Calculated properties

- orthorhombic NbPd$_{2}$ (Immm), Zr replacing Nb (Zr$_{\mathrm{Nb}}$), substituted fraction x = 1/9: DFT-HSE06 average DOS within approximately ±0.4 eV of the Fermi level 0.487 states/eV per atom
- hexagonal BiTi$_{6}$Zn (P-6m2), neutral vacant Ti site (Vac$_{\mathrm{Ti}}$) (site 2 of 2), 24 atoms/cell: DFT-PBEsol average DOS within approximately ±0.4 eV of the Fermi level 1.231 states/eV per atom
- cubic Rh$_{7}$Sb$_{6}$Yb$_{4}$ (Im-3m): DFT-PBEsol average DOS within approximately ±0.4 eV of the Fermi level 3.949 states/eV per atom
- triclinic Mo$_{4}$P$_{6}$TaW (P1), neutral antisite P on the Mo sublattice (P$_{\mathrm{Mo}}$) (site 3 of 4), 36 atoms/cell: DFT-HSE06 average DOS within approximately ±0.4 eV of the Fermi level 0.349 states/eV per atom